compound & system & theory & remark & result \\
\hline
surface reaction Ru(C6H6)(chd)(ads) → Ru(C6H6)(ads) + chd(ads) on Ru(0001) & chd: 1,3-cyclohexadiene & harmonic transition-state theory on optB88-vdW//rev-vdW-DF2 & the same calculation in rev-vdW-DF2 missed its lab check on barriers; the path may rise further; only an estimate, as no saddle converged & log10 of the forward rate constant in s⁻¹ (200 °C) -1.4; log10 of the forward rate constant in s⁻¹ (300 °C) 1.1; log10 of the forward rate constant in s⁻¹ (400 °C) 2.8; log10 of the backward rate constant in s⁻¹ (300 °C, per site at unit coverages) -19.2; log10 of the reaction probability per collision from the gas (300 °C) -2.0 \\
reaction Ni(acac)* → Ni(CH3C(O)CHC(CH2)O)* + H* on Ni/Si-terminated NiSi(111) & acac: acetylacetonate & harmonic transition-state theory on rev-vdW-DF2 & this method missed its lab check on barriers; the barrier may be far too high, as the path may not begin at the reactant's lowest pose & log10 of the forward rate constant in s⁻¹ (200 °C) 1.3; log10 of the forward rate constant in s⁻¹ (300 °C) 3.3; log10 of the forward rate constant in s⁻¹ (400 °C) 4.7; log10 of the backward rate constant in s⁻¹ (300 °C, per site at unit coverages) 2.2 \\
reaction tmm* + O* → CH2C(CH)CH2* + OH* on Mo(111) & tmm: trimethylenemethane & harmonic transition-state theory on rev-vdW-DF2 & this method missed its lab check on barriers & log10 of the forward rate constant in s⁻¹ (200 °C, per site at unit coverages) 1.7; log10 of the forward rate constant in s⁻¹ (300 °C, per site at unit coverages) 3.6; log10 of the forward rate constant in s⁻¹ (400 °C, per site at unit coverages) 4.9; log10 of the backward rate constant in s⁻¹ (300 °C, per site at unit coverages) 8.9 \\
step in which adsorbed CH2CHCH and adsorbed O react to give adsorbed CH2CHC and adsorbed OH on Ir(211) & - & harmonic transition-state theory on r2SCAN+rVV10//rev-vdW-DF2 & the same calculation in rev-vdW-DF2 missed its lab check on barriers; a much lower path may exist & log10 of the forward rate constant in s⁻¹ (200 °C, per site at unit coverages) -6.3; log10 of the forward rate constant in s⁻¹ (300 °C, per site at unit coverages) -3.0; log10 of the forward rate constant in s⁻¹ (400 °C, per site at unit coverages) -0.6; log10 of the backward rate constant in s⁻¹ (300 °C, per site at unit coverages) -4.2 \\
Mo(CO)6* → Mo(CO)5* + CO* on Si-terminated tetragonal MoSi2(112) & - & harmonic transition-state theory on optB88-vdW//rev-vdW-DF2 & the same calculation in rev-vdW-DF2 missed its lab check on barriers & log10 of the forward rate constant in s⁻¹ (200 °C) 4.8; log10 of the forward rate constant in s⁻¹ (300 °C) 6.1; log10 of the forward rate constant in s⁻¹ (400 °C) 7.0; log10 of the backward rate constant in s⁻¹ (300 °C, per site at unit coverages) 1.4; log10 of the reaction probability per collision from the gas (300 °C) -6.9 \\
reaction Rh(MeCp)* → Rh* + (MeCp)* on Rh(211) & - & harmonic transition-state theory on rev-vdW-DF2 & this method missed its lab check on barriers & log10 of the forward rate constant in s⁻¹ (200 °C) 7.5; log10 of the forward rate constant in s⁻¹ (300 °C) 8.3; log10 of the forward rate constant in s⁻¹ (400 °C) 8.9; log10 of the backward rate constant in s⁻¹ (300 °C, per site at unit coverages) 9.2 \\
reaction of adsorbed RuH2 with adsorbed H to form adsorbed RuH and adsorbed H2 on the Al-terminated (100) facet of RuAl & - & harmonic transition-state theory on optB88-vdW//rev-vdW-DF2 & the same calculation in rev-vdW-DF2 missed its lab check on barriers; a stray imaginary mode, so a lower structure may lie near; a lower minimum lies just before the saddle; no saddle was found on the path & log10 of the forward rate constant in s⁻¹ (200 °C, per site at unit coverages) 4.0; log10 of the forward rate constant in s⁻¹ (300 °C, per site at unit coverages) 6.4; log10 of the forward rate constant in s⁻¹ (400 °C, per site at unit coverages) 8.1 \\
H-transfer step from adsorbed CHOH to the Cu(111) surface, CHOH* → HCO* + H* & - & harmonic transition-state theory on r2SCAN+rVV10//rev-vdW-DF2 & the same calculation in rev-vdW-DF2 missed its lab check on barriers & log10 of the forward rate constant in s⁻¹ (200 °C) 7.4; log10 of the forward rate constant in s⁻¹ (300 °C) 8.4; log10 of the forward rate constant in s⁻¹ (400 °C) 9.1; log10 of the backward rate constant in s⁻¹ (300 °C, per site at unit coverages) 4.2 \\